According to r2SCAN on HSE06 geometries, interstitial O adjacent to interstitial O in ordered Hf$_{0.5}$Zr$_{0.5}$O$_{2}$ in Pc (polar orthorhombic phase, Hf and Zr in alternate (001) planes, charge +1, spin 1/2, about C1 symmetry, nucleus: Hf with 8 O at 2.05 to 2.36 Å, 2.19 Å from the atom with the most spin) (remark: this charge is never the stable one) has a site spin magnetisation (Voronoi-cell integration) of -0.008 electrons. According to PBEsol on HSE06 geometries, N on the C site adjacent to As on the Si site in 4H-silicon carbide (4H polytype, charge +1, spin 1/2, on the hexagonal site of C and the quasi-cubic site of Si, about Cs symmetry, nucleus: Si with 4 C at 1.88 Å, 3.03 Å from the atom with the most spin) has a site spin magnetisation (Voronoi-cell integration) of 0.023 electrons. At the PBEsol on HSE06 geometries level, a substitutional Ga atom adjacent to a substitutional Ga atom in c-silicon (charge -1, spin 1/2, about D3d symmetry, nucleus: Si with 4 Si at 2.35 to 2.36 Å, 3.75 Å from the atom with the most spin, mean of 6 alike) shows a site spin magnetisation (Voronoi-cell integration) of 0.030 electrons. At the DD-PBE0 on HSE06 geometries level, interstitial Hf in baddeleyite-type hafnium oxide (charge -1, spin 1/2, about C1 symmetry, nucleus: Hf with 7 O at 2.03 to 2.27 Å, 5.09 Å from the atom with the most spin) shows a site spin magnetisation (Voronoi-cell integration) of 0.010 electrons. According to r2SCAN on HSE06 geometries, Ti on the Si site in β-silicon nitride (charge -1, spin 1/2, about Cs symmetry, nucleus: Ti with 4 N at 1.93 to 1.99 Å, part of the defect and with the most spin) has a site spin magnetisation (Voronoi-cell integration) of 0.805 electrons. According to PBEsol on HSE06 geometries, interstitial O adjacent to the H interstitial in quartz (silica) in P3$_{2}$21 (charge 0, spin 1/2, about C1 symmetry, nucleus: Si with 4 O at 1.60 to 1.61 Å, 2.9 Å from the atom with the most spin) has a site spin magnetisation (Voronoi-cell integration) of -0.001 electrons. According to PBEsol on HSE06 geometries, Fe on Ga's site next to a vacancy of N in wurtzite GaN in P63mc (charge +2, spin 2, about Cs symmetry, nucleus: Ga with 4 N at 1.92 to 1.95 Å, 3.24 Å from the atom with the most spin) has a site spin magnetisation (Voronoi-cell integration) of 0.014 electrons. According to r2SCAN on HSE06 geometries, P on N's site in wurtzite AlN in P63mc (charge +1, spin 1/2, about C3v symmetry, nucleus: Al with 4 N at 1.86 to 1.92 Å, 4.79 Å from the atom with the most spin, mean of 3 alike) has a site spin magnetisation (Voronoi-cell integration) of 0.006 electrons. According to DD-PBE0 on HSE06 geometries, the H interstitial adjacent to a Si vacancy in zinc-blende Si$_{0.5}$Ge$_{0.5}$ (an ordered alloy, charge 0, spin 1/2, about Cs symmetry, nucleus: Si with 4 Ge at 2.40 to 2.41 Å, 2.4 Å from the atom with the most spin, mean of 2 alike) has a site spin magnetisation (Voronoi-cell integration) of 0.042 electrons. At the DD-PBE0 on HSE06 geometries level, interstitial O in cubic Y2O3 in Ia-3 (charge -1, spin 1/2, about C1 symmetry, nucleus: Y with 7 O at 2.29 to 2.40 Å, 2.36 Å from the atom with the most spin) (remark: this charge is never the stable one) shows a site spin magnetisation (Voronoi-cell integration) of -0.003 electrons. At the PBEsol on HSE06 geometries level, an oxygen divacancy in hafnium silicate in I4$_{1}$/amd (charge -3, spin 1/2, about C1 symmetry, nucleus: Si with 3 O at 1.71 to 1.75 Å, 2.66 Å from the atom with the most spin) shows a site spin magnetisation (Voronoi-cell integration) of 0.125 electrons.